First-principles data

Rb$_{2}$PmYSe$_{4}$ (P2/m, #10); r2SCAN+rVV10; shortest Y–Se bond length: 2.89 angstrom; shortest Pm–Se bond length: 2.94 angstrom; shortest Rb–Se bond length: 3.39 angstrom
MgAg$_{3}$Zn (C2/c, #15); r²SCAN; shortest Ag–Zn bond length: 2.77 angstrom; shortest Mg–Ag bond length: 2.80 angstrom